β-Si3N4 (No. 176), nitrogen vacancy neighboring silicon-site titanium, charge +1, on the N site with 3 Si at 1.73 Å, atom: Ti with 4 N at 1.86 to 2.76 Å, part of the defect by r2SCAN ΔSCF (remark: such values missed their lab check, which had only other elements; less sure, as charge may have moved towards the hole) -> Ti 2p XPS chemical shift vs. Ti on the Si site (q = 0) 0.78 eV, final-state relaxation contribution to the Ti 2p BE shift (reference: Ti on the Si sublattice at charge 0) -0.44 eV
reaction CrOCl3(g) + e⁻ → CrCl3(g) + O⁻(g) by ωB97M-V//ωB97X-D3(BJ) (remark: not checked against measurements; unsure, as CCSD(T) disagrees) -> 0 K thermochemical threshold energy 2.07 eV